* clean anatase-TiO₂(101) slab, surface Ti atom (bonded to 5 O, and to Cl of the adsorbate; 0.8 Å below the adsorbate-free surface's top heavy atom) beside the adsorbed product of the step MoO2Cl2 → MoO2Cl* + Cl*, coverage 0.86 per nm²: r2SCAN ΔSCF on r2SCAN+rVV10 geometries (remark: its lab check passed, but had no case like this; the product may have lower forms; less sure for a transition metal in a compound) Ti 2p3/2 BE shift from the substrate signal -0.19 eV, Ti 2p3/2 XPS shift due to initial-state effects, measured from the substrate's own peak -0.37 eV, final-state (screening) contribution to the Ti 2p3/2 binding energy shift from the substrate line 0.18 eV
* clean (001) face of TiSi₂ in the C54 structure, surface Ti atom (bonded to 8 Si, and to Cl and Mo of the adsorbate; 0.1 Å above the adsorbate-free surface's top heavy atom) beside reacted MoO2Cl2 (split into ClMoO2 (on Si and Ti) and Cl (on Ti)), coverage 0.64 per nm²: r2SCAN ΔSCF on r2SCAN+rVV10 geometries (remark: its lab check passed, but had no case like this; the thin slab distorts; the surface is metastable, as it has a lower form; other products may be lower) Ti 2p3/2 BE shift from the substrate signal 0.64 eV, Ti 2p3/2 XPS shift due to initial-state effects, measured from the substrate's own peak 0.91 eV, final-state (screening) contribution to the Ti 2p3/2 binding energy shift from the substrate line -0.27 eV
* clean TiN(100) surface, surface Ti atom (bonded to 5 N, and to O of the adsorbate; 0.2 Å above the adsorbate-free surface's top heavy atom; one of 2 alike) beside reacted H2O2 (split into 2 × OH (on Ti)), coverage 0.86 per nm²: RPBE ΔSCF on r2SCAN+rVV10 geometries (remark: its lab check passed, but had no case like this; other products may be lower) Ti 2p3/2 BE shift from the substrate signal 0.74 eV
* Mo(110), with half a layer of O in threefold hollows (2×1), Ti atom (in Cl3Ti; bonded to 3 Cl, and to 2 O of the surface) of the adsorbed product of the step TiCl4 → TiCl3* + Cl*, coverage 0.89 per nm²: PBEsol ΔSCF on r2SCAN+rVV10 geometries (remark: not checked against measurements; the product may have lower forms; less sure for a transition metal in a compound) XPS chemical shift of Ti 2p3/2 vs. Ti bonded to 4 Cl in TiCl₄(g) (adsorbate-free surface work function added) -3.86 eV
* hydroxylated α-Al2O3(0001), with 15.3 bridging OH per nm², Ti atom (bonded to 4 O, and to O of the surface) of intact adsorbed Ti(OiPr)4, coverage 0.73 per nm²: PBEsol ΔSCF on r2SCAN+rVV10 geometries (remark: not checked against measurements; less sure, as electrons probably drifted into a level that the hole pulls down; less sure for a transition metal in a compound) core-level Ti 2p3/2 binding-energy shift (relative to Ti bonded to 4 O in gaseous Ti(OiPr)4) -0.33 eV
* clean monoclinic HfO₂(001) surface, Ti atom (in Cl3Ti; bonded to 3 Cl, and to 2 O of the surface) of reacted TiCl4 (split into Cl3Ti (on Hf and O) and Cl (on Hf)), coverage 0.95 per nm²: HSE06 ΔSCF on r2SCAN+rVV10 geometries (remark: not checked against measurements; the surface is metastable, as it has a lower form; other products may be lower; less sure, as electrons probably drifted into a level that the hole pulls down; less sure for a transition metal in a compound) Ti 2p3/2 chemical shift referenced to the titanium atom bonded to 4 Cl in the free TiCl₄ molecule -1.49 eV
* bare Al(111), Ti atom (bonded to 4 Cl, and to 4 Al of the surface) of intact adsorbed TiCl4, coverage 0.91 per nm²: RPBE ΔSCF on r2SCAN+rVV10 geometries (remark: not checked against measurements; less sure for a transition metal in a compound) XPS chemical shift of Ti 2p3/2 vs. Ti bonded to 4 Cl in TiCl₄(g) (adsorbate-free surface work function added) -5.86 eV
* clean RuAl(110) surface, Ti atom (bonded to 4 Cl, and to Ru of the surface) of intact adsorbed TiCl4, coverage 1.00 per nm²: r2SCAN ΔSCF on r2SCAN+rVV10 geometries (remark: not checked against measurements; partly dissociated, with a bond stretched by over 18%; at best metastable, as a reacted form is lower; less sure for a transition metal in a compound) XPS chemical shift of Ti 2p3/2 vs. Ti bonded to 4 Cl in TiCl₄(g) (adsorbate-free surface work function added) -5.49 eV, Ti 2p3/2 BE shift due to initial-state effects, relative to Ti with bonds to 4 Cl in TiCl₄ vapor, with the adsorbate-free surface's WF added -2.00 eV, final-state (FS) term of the Ti 2p3/2 CLS (ref. Ti bound to 4 Cl in TiCl₄ gas, adsorbate-free surface WF added) -3.49 eV
* bare (111)-oriented rhodium surface, Ti atom (bonded to 4 F, and to Rh of the surface) of intact adsorbed TiF4, coverage 1.01 per nm²: r2SCAN ΔSCF on r2SCAN+rVV10 geometries (remark: not checked against measurements; less sure for a transition metal in a compound) XPS chemical shift of Ti 2p3/2 vs. Ti bonded to 4 F in TiF₄(g) (adsorbate-free surface work function added) -6.21 eV, Ti 2p3/2 BE shift due to initial-state effects, relative to Ti with bonds to 4 F in TiF₄ vapor, with the adsorbate-free surface's WF added -1.37 eV, final-state (FS) term of the Ti 2p3/2 CLS (ref. Ti bound to 4 F in TiF₄ gas, adsorbate-free surface WF added) -4.84 eV